{"formula": "A15 Zr3Au", "sg": "Pm-3n", "case": "Ni substituting for Au, 1 in 8", "xc": "DFT-PBEsol", "a [Å]": 5.436, "average bond length at the dopant site (12 nearest neighbors) [Å]": 3.002, "volume change per atom [%]": -0.713}